HSE06 (relaxed in HSE06) predicts that interstitial oxygen in amorphous InGaZnO4 (at a site where it rests at charge 0 as a peroxide ion, with O bonded to In at 2.22 Å, and O bonded to Ga at 1.92 Å, Ga at 2.08 Å, In at 2.39 Å) (remark: a learned potential made the glass; not checked against measurements, and a related check on crystals missed; the RPA puts such levels lower in energy; one site in one model; includes a lasting rearrangement of the glass) has a (0/2-) CTL below the CBM of 1.22 eV.

HSE06 gives a peroxo defect of charge +2 arising from hole self-trapping in noncrystalline In-Zn oxide (In:Zn molar ratio 5:1) (on atoms within a few Å of an O site at the top of the valence band, originally bonded to Zn at 1.97 Å, Zn at 1.99 Å, In at 2.11 Å, In at 2.28 Å) (remark: a learned potential made the glass; not checked against measurements, and a related check on crystals missed; one site in one model) a (2+/0) CTL below the CBM of 0.94 eV and a (2+/0) CTL above the VBM of 0.82 eV.